Simulation summary

Q: What does r²SCAN give for B_{i} in face-centered cubic elemental silver (in the lowest-energy configuration along its migration path) (remark: the same calculation in PBEsol missed its lab check)?
A: The isotropic elastic dipole (positive for lattice expansion) is 7.3 eV.

Task: estimate the DD-r2SCAN result for Tc_{C} in diamond (carbon) (lowest-energy structure taken separately for each charge).
Answer: diagonal component of the isotropic elastic dipole tensor, P_11 = P_22 = P_33 (charge state +1, E_F at VBM, positive for lattice expansion) 39.0 eV

Q: What does RPBE give for a vanadium-on-Ni substitution in cubic nickel disilicide (NiSi2) (space group Fm-3m) (remark: not checked against measurements)?
A: The isotropic elastic dipole (positive for lattice expansion) is 3.2 eV.

Q: What does HSE give for Sc_{i} in diamond cubic silicon (space group Fd-3m) (lowest-energy structure taken separately for each charge)?
A: The diagonal component of the isotropic elastic dipole tensor, P_11 = P_22 = P_33 (charge state +3, E_F at VBM, positive for lattice expansion) is 11.0 eV.

Q: What does HSE give for B_{C} in β-silicon carbide (lowest-energy structure taken separately for each charge) (remark: not checked against measurements)?
A: The diagonal component of the isotropic elastic dipole tensor, P_11 = P_22 = P_33 (charge state -1, E_F at VBM, positive for lattice expansion) is 7.7 eV.

Q: What does RPBE give for Li_{Al} in CsCl-type nickel monoaluminide (remark: not checked against measurements)?
A: The isotropic elastic dipole (positive for lattice expansion) is -1.1 eV.

Task: estimate the GGA-PBEsol result for Cd_{Cu} in fcc copper (remark: this method missed its lab check).
Answer: isotropic elastic dipole (positive for lattice expansion) 8.5 eV

Task: estimate the GGA-PBEsol result for Mn_{Sc} in L12 scandium trialuminide (remark: not checked against measurements).
Answer: isotropic elastic dipole (positive for lattice expansion) -4.8 eV